DFT results

r2SCAN meta-GGA run on diamond-cubic Ge (Fd-3m) with 3.12% of its atoms replaced by P (1.4×10²¹ cm⁻³), periodic array of neutral dopants, at the undoped r2SCAN lattice, no spin-orbit coupling, conduction band edge taken at L (remark: the same calculation in HSE06 missed its lab check; the Fermi level is uncertain; the sampled k-points may miss some valleys) finished: E_F relative to the VB edge = 0.941 eV, increase in the optical gap ΔE_g,opt = 0.603 eV
LAK on r²SCAN geometries run on SiGe:Sb (F-43m, N_Sb = 7.3×10²⁰ cm⁻³, 3.12% of Ge sites), ordered alloy, periodic array of neutral dopants, at the undoped r2SCAN lattice, no spin-orbit coupling (remark: the same calculation in HSE06 missed its lab check) finished: E_F relative to the VB edge = 1.317 eV, electron effective mass from the plasma frequency = 0.378 m₀, unscreened plasma frequency = 1.63 eV
TASK on r²SCAN geometries run on tungsten-doped In2O3 (Ia-3) with [W_In] = 1.9×10²¹ cm⁻³ (6.25% of that sublattice), periodic array of neutral dopants, site beside 6 O, at the undoped r2SCAN lattice, site symmetry 2, no spin-orbit coupling (remark: the same calculation in HSE06 missed its lab check; another form is close in energy, and other methods may prefer it) finished: E_F relative to the VB edge = 4.256 eV, increase in the optical gap ΔE_g,opt = 1.614 eV
HSE06 on r²SCAN geometries run on As-doped Si (Fd-3m, 3.9×10²⁰ cm⁻³, 0.781 at.% substitutional As), periodic array of neutral dopants, at the undoped r2SCAN lattice, no spin-orbit coupling (remark: this method missed its lab check) finished: E_F relative to the VB edge = 1.279 eV, electron effective mass from the plasma frequency = 0.337 m₀, unscreened plasma frequency = 1.26 eV
TASK on r²SCAN geometries run on monoclinic β-Ga2O3 (C2/m) with 2.5% of the Ga atoms replaced by Hf (9.5×10²⁰ cm⁻³), periodic array of neutral dopants, site beside 6 O, at the undoped r2SCAN lattice, no spin-orbit coupling (remark: the same calculation in HSE06 missed its lab check) finished: E_F relative to the VB edge = 5.057 eV, increase in the optical gap ΔE_g,opt = 1.009 eV, electron effective mass from the plasma frequency = 0.445 m₀, unscreened plasma frequency = 1.72 eV
r2SCAN meta-GGA run on SiGe:Sb (F-43m, N_Sb = 8.7×10²⁰ cm⁻³, 3.7% of Ge sites), ordered alloy, periodic array of neutral dopants, at the undoped r2SCAN lattice, no spin-orbit coupling (remark: the same calculation in HSE06 missed its lab check) finished: E_F relative to the VB edge = 1.019 eV, electron effective mass from the plasma frequency = 0.379 m₀, unscreened plasma frequency = 1.78 eV
r2SCAN meta-GGA run on F-substituted In2O3 (Ia-3, 2.08% of O atoms replaced, dopant density 9.5×10²⁰ cm⁻³), periodic array of neutral dopants, at the undoped r2SCAN lattice, no spin-orbit coupling (remark: the same calculation in HSE06 missed its lab check) finished: E_F relative to the VB edge = 2.798 eV, increase in the optical gap ΔE_g,opt = 1.165 eV, electron effective mass from the plasma frequency = 0.391 m₀, unscreened plasma frequency = 1.83 eV
HSE06 on r²SCAN geometries run on P-doped Ge (Fd-3m, 8.1×10²⁰ cm⁻³, 1.85 at.% substitutional P), periodic array of neutral dopants, at the undoped r2SCAN lattice, no spin-orbit coupling, conduction band edge taken at L (remark: this method missed its lab check; the Fermi level is uncertain; the sampled k-points may miss some valleys) finished: E_F relative to the VB edge = 1.124 eV, increase in the optical gap ΔE_g,opt = 0.446 eV
TASK on r²SCAN geometries run on 4H-SiC (P63mc) with a substitutional P concentration of 1.3×10²¹/cm³ (2.78% of C lattice sites), periodic array of neutral dopants, site beside 4 Si (hexagonal), at the undoped r2SCAN lattice, site symmetry 3m, no spin-orbit coupling (remark: the same calculation in HSE06 missed its lab check; another form is close in energy, and other methods may prefer it) finished: E_F relative to the VB edge = 3.173 eV, electron effective mass from the plasma frequency = 0.435 m₀, unscreened plasma frequency = 2.06 eV
TASK on r²SCAN geometries run on 4H-SiC (P63mc) with As on 0.781% of the Si sites (3.8×10²⁰ cm⁻³), periodic array of neutral dopants, site beside 4 C (quasi-cubic), at the undoped r2SCAN lattice, site symmetry 3m, no spin-orbit coupling (remark: the same calculation in HSE06 missed its lab check; another form is close in energy, and other methods may prefer it; the Fermi level is uncertain) finished: E_F relative to the VB edge = 3.167 eV
r2SCAN meta-GGA run on GaAs (F-43m) with S on 3.12% of the As sites (6.9×10²⁰ cm⁻³), periodic array of neutral dopants, at the undoped r2SCAN lattice, no spin-orbit coupling (remark: the same calculation in HSE06 missed its lab check; the sampled k-points may miss some valleys) finished: E_F relative to the VB edge = 1.617 eV, increase in the optical gap ΔE_g,opt = 0.742 eV, electron effective mass from the plasma frequency = 0.212 m₀, unscreened plasma frequency = 2.12 eV
r2SCAN meta-GGA run on heavily molybdenum-doped SnO2 (P42/mnm) with 3.12% tin-site substitution (8.6×10²⁰ cm⁻³), periodic array of neutral dopants, at the undoped r2SCAN lattice, no spin-orbit coupling (remark: the same calculation in HSE06 missed its lab check; dopant states pin the Fermi level, so the carrier count is an estimate) finished: E_F relative to the VB edge = 2.183 eV, increase in the optical gap ΔE_g,opt = 0.436 eV
LAK on r²SCAN geometries run on GaN:S (P63mc, [S] = 1.2×10²¹ cm⁻³, 2.78% of N sites), periodic array of neutral dopants, at the undoped r2SCAN lattice, no spin-orbit coupling (remark: the same calculation in HSE06 missed its lab check) finished: E_F relative to the VB edge = 4.007 eV, increase in the optical gap ΔE_g,opt = 1.492 eV, electron effective mass from the plasma frequency = 0.465 m₀, unscreened plasma frequency = 1.90 eV
LAK on r²SCAN geometries run on P6_3mc ZnO with a substitutional Hf_Zn concentration of 8.8×10²⁰ cm⁻³ (2.08% of Zn sites), periodic array of neutral dopants, at the undoped r2SCAN lattice, no spin-orbit coupling (remark: the same calculation in HSE06 missed its lab check) finished: E_F relative to the VB edge = 2.853 eV, increase in the optical gap ΔE_g,opt = 1.569 eV, electron effective mass from the plasma frequency = 0.526 m₀, unscreened plasma frequency = 2.15 eV
r2SCAN meta-GGA run on monoclinic β-Ga2O3 (C2/m) with 2.5% of the Ga atoms replaced by Zr (9.5×10²⁰ cm⁻³), periodic array of neutral dopants, site beside 6 O, at the undoped r2SCAN lattice, no spin-orbit coupling (remark: the same calculation in HSE06 missed its lab check) finished: E_F relative to the VB edge = 4.057 eV, increase in the optical gap ΔE_g,opt = 1.098 eV, electron effective mass from the plasma frequency = 0.437 m₀, unscreened plasma frequency = 1.73 eV
HSE06 on r²SCAN geometries run on heavily antimony-doped SiGe (F-43m, 1.5×10²¹ dopant atoms/cm³ on 6.25% of the germanium sites), ordered alloy, periodic array of neutral dopants, at the undoped r2SCAN lattice, no spin-orbit coupling (remark: this method missed its lab check; the sampled k-points may miss some valleys) finished: E_F relative to the VB edge = 1.405 eV, electron effective mass from the plasma frequency = 0.374 m₀, unscreened plasma frequency = 2.32 eV
TASK on r²SCAN geometries run on ZnO (P63mc) with Si on 6.25% of the Zn sites (2.6×10²¹ cm⁻³), periodic array of neutral dopants, at the undoped r2SCAN lattice, no spin-orbit coupling (remark: the same calculation in HSE06 missed its lab check; the Fermi level is uncertain) finished: E_F relative to the VB edge = 3.898 eV, increase in the optical gap ΔE_g,opt = 2.189 eV
TASK on r²SCAN geometries run on heavily tantalum-doped SnO2 (P42/mnm) with 3.12% tin-site substitution (8.6×10²⁰ cm⁻³), periodic array of neutral dopants, at the undoped r2SCAN lattice, no spin-orbit coupling (remark: the same calculation in HSE06 missed its lab check; the Fermi level is uncertain) finished: E_F relative to the VB edge = 3.724 eV, increase in the optical gap ΔE_g,opt = 1.237 eV
HSE06 on r²SCAN geometries run on In2O3 (Ia-3) with Ti on 3.12% of the In sites (9.5×10²⁰ cm⁻³), periodic array of neutral dopants, site beside 6 O, at the undoped r2SCAN lattice, site symmetry 2, no spin-orbit coupling (remark: this method missed its lab check; another form is close in energy, and other methods may prefer it) finished: E_F relative to the VB edge = 3.749 eV, increase in the optical gap ΔE_g,opt = 1.174 eV, electron effective mass from the plasma frequency = 0.383 m₀, unscreened plasma frequency = 1.85 eV
r2SCAN meta-GGA run on SiGe:Bi (F-43m, N_Bi = 3.7×10²⁰ cm⁻³, 1.56% of Ge sites), ordered alloy, periodic array of neutral dopants, at the undoped r2SCAN lattice, no spin-orbit coupling (remark: the same calculation in HSE06 missed its lab check) finished: E_F relative to the VB edge = 0.875 eV, electron effective mass from the plasma frequency = 0.329 m₀, unscreened plasma frequency = 1.24 eV
TASK on r²SCAN geometries run on ZnO:B (P63mc, [B] = 1.2×10²¹ cm⁻³, 2.78% of Zn sites), periodic array of neutral dopants, at the undoped r2SCAN lattice, no spin-orbit coupling (remark: the same calculation in HSE06 missed its lab check) finished: E_F relative to the VB edge = 3.095 eV, increase in the optical gap ΔE_g,opt = 1.168 eV, electron effective mass from the plasma frequency = 0.470 m₀, unscreened plasma frequency = 1.86 eV
LAK on r²SCAN geometries run on 4H-SiC (P63mc) with a substitutional As concentration of 1.3×10²¹/cm³ (2.78% of Si lattice sites), periodic array of neutral dopants, site beside 4 C (quasi-cubic), at the undoped r2SCAN lattice, site symmetry 3m, no spin-orbit coupling (remark: the same calculation in HSE06 missed its lab check; another form is close in energy, and other methods may prefer it) finished: E_F relative to the VB edge = 3.299 eV, electron effective mass from the plasma frequency = 0.470 m₀, unscreened plasma frequency = 1.99 eV
r2SCAN meta-GGA run on SiGe:P (F-43m, N_P = 2.2×10²⁰ cm⁻³, 0.926% of Si sites), ordered alloy, periodic array of neutral dopants, at the undoped r2SCAN lattice, no spin-orbit coupling (remark: the same calculation in HSE06 missed its lab check) finished: E_F relative to the VB edge = 0.868 eV, electron effective mass from the plasma frequency = 0.324 m₀, unscreened plasma frequency = 0.961 eV
TASK on r²SCAN geometries run on 4H-SiC (P63mc) with P on 1.56% of the Si sites (7.6×10²⁰ cm⁻³), periodic array of neutral dopants, site beside 4 C (quasi-cubic), at the undoped r2SCAN lattice, site symmetry 3m, no spin-orbit coupling (remark: the same calculation in HSE06 missed its lab check; another form is close in energy, and other methods may prefer it) finished: E_F relative to the VB edge = 3.231 eV, electron effective mass from the plasma frequency = 0.425 m₀, unscreened plasma frequency = 1.57 eV
TASK on r²SCAN geometries run on P6_3mc ZnO with a substitutional Nb_Zn concentration of 8.8×10²⁰ cm⁻³ (2.08% of Zn sites), periodic array of neutral dopants, at the undoped r2SCAN lattice, site symmetry m, no spin-orbit coupling (remark: the same calculation in HSE06 missed its lab check; another form is close in energy, and other methods may prefer it; the Fermi level is uncertain; dopant states pin the Fermi level, so the carrier count is an estimate) finished: E_F relative to the VB edge = 3.278 eV, increase in the optical gap ΔE_g,opt = 1.371 eV
TASK on r²SCAN geometries run on ZnO:H (P63mc, [H] = 2.6×10²¹ cm⁻³, 6.25% of O sites), periodic array of neutral dopants, at the undoped r2SCAN lattice, site symmetry 3m, no spin-orbit coupling (remark: the same calculation in HSE06 missed its lab check; another form is close in energy, and other methods may prefer it; the Fermi level is uncertain) finished: E_F relative to the VB edge = 3.437 eV, increase in the optical gap ΔE_g,opt = 1.606 eV
LAK on r²SCAN geometries run on InAs:Te (F-43m, N_Te = 5.6×10²⁰ cm⁻³, 3.12% of As sites), periodic array of neutral dopants, at the undoped r2SCAN+rVV10 lattice, no spin-orbit coupling (remark: the same calculation in HSE06 missed its lab check; the sampled k-points may miss some valleys) finished: E_F relative to the VB edge = 1.779 eV, increase in the optical gap ΔE_g,opt = 1.298 eV, electron effective mass from the plasma frequency = 0.253 m₀, unscreened plasma frequency = 1.74 eV
TASK on r²SCAN geometries run on Si3Ge (P-4m2) with a substitutional Sb concentration of 2.5×10²⁰/cm³ (0.694% of Si lattice sites), ordered alloy, periodic array of neutral dopants, site beside 2 Si and 2 Ge, at the undoped r2SCAN lattice, site symmetry mm2, no spin-orbit coupling (remark: the same calculation in HSE06 missed its lab check; another form is close in energy, and other methods may prefer it; the sampled k-points may miss some valleys) finished: E_F relative to the VB edge = 1.033 eV, electron effective mass from the plasma frequency = 0.443 m₀, unscreened plasma frequency = 0.884 eV
LAK on r²SCAN geometries run on SnO2 (P42/mnm) with Nb on 4.17% of the Sn sites (1.1×10²¹ cm⁻³), periodic array of neutral dopants, at the undoped r2SCAN lattice, no spin-orbit coupling (remark: the same calculation in HSE06 missed its lab check; dopant states pin the Fermi level, so the carrier count is an estimate) finished: E_F relative to the VB edge = 2.664 eV, increase in the optical gap ΔE_g,opt = 0.513 eV
HSE06 on r²SCAN geometries run on 3C-SiC (F-43m) with As on 3.12% of the C sites (1.5×10²¹ cm⁻³), periodic array of neutral dopants, at the undoped r2SCAN lattice, no spin-orbit coupling (remark: this method missed its lab check; the Fermi level is uncertain) finished: E_F relative to the VB edge = 2.605 eV
r2SCAN meta-GGA run on β-Ga2O3 (C2/m) with Ge on 2.5% of the Ga sites (9.5×10²⁰ cm⁻³), periodic array of neutral dopants, site beside 4 O, at the undoped r2SCAN lattice, site symmetry m, no spin-orbit coupling (remark: the same calculation in HSE06 missed its lab check; another form is close in energy, and other methods may prefer it) finished: E_F relative to the VB edge = 3.926 eV, increase in the optical gap ΔE_g,opt = 0.968 eV, electron effective mass from the plasma frequency = 0.427 m₀, unscreened plasma frequency = 1.75 eV
TASK on r²SCAN geometries run on GaAs:Te (F-43m, N_Te = 6.9×10²⁰ cm⁻³, 3.12% of As sites), periodic array of neutral dopants, at the undoped r2SCAN lattice, no spin-orbit coupling (remark: the same calculation in HSE06 missed its lab check; the sampled k-points may miss some valleys) finished: E_F relative to the VB edge = 2.198 eV, increase in the optical gap ΔE_g,opt = 0.719 eV, electron effective mass from the plasma frequency = 0.209 m₀, unscreened plasma frequency = 2.13 eV